DFT results

formula; space group; method; formation energy [eV/atom]
CsBaN3O6; R3; r2SCAN+D4; -1.11